First-principles data

Sc5AgIn2 (space group Cmmm) by r²SCAN → density 5.18 g/cm^3, energy relative to competing phases 67 meV per atom, energy of cohesion 3.83 eV atom⁻¹, DOS at the Fermi level 0.64 per eV per atom
KSc3Zr2S6 (space group R-3m) by r²SCAN → density 3.90 g/cm^3, energy relative to competing phases 116 meV per atom, energy of cohesion 5.39 eV atom⁻¹, DOS at the Fermi level 0.49 per eV per atom
Li5Ti2TaSi3O15 (space group Cmme) by r²SCAN → magnetic moment per atom 0.00 μB/atom
Ba7PbCu4Ir4O24 (space group P2) by r2SCAN+U → formation energy per atom -1.77 eV atom⁻¹
K2PdP2 (space group Cmcm) by HSE → calculated direct gap Eg^dir 1.90 eV, bandgap calculated with spin–orbit coupling (SOC) 1.78 eV
Ti3BN (space group P2_1/m) by r²SCAN → formation energy per atom -1.22 eV atom⁻¹
La2GaO2Cl (space group Cmcm) by r2SCAN+rVV10 → formation energy per atom -2.93 eV atom⁻¹
Bi2Ti4O11 (space group C2/m), (010) surface by r²SCAN → surface energy γ 0.77 J/m^2
NaLiBa2B12Se2 (space group C2/m) by r²SCAN → density 3.65 g/cm^3, energy relative to competing phases 81 meV per atom, energy of cohesion 5.39 eV atom⁻¹
MnPd4I (space group I4/mmm) by r²SCAN → density 8.95 g/cm^3, energy relative to competing phases 119 meV per atom, energy of cohesion 3.70 eV atom⁻¹, DOS at the Fermi level 0.87 per eV per atom
Ba2CuNbO6 (1 1 1) (space group Fm-3m) by r²SCAN → surface energy γ 1.04 J/m^2
MgMo3C3 (space group Pm-3m) by r²SCAN → modulus of rigidity (G) 176 GPa, modulus of elasticity 436 GPa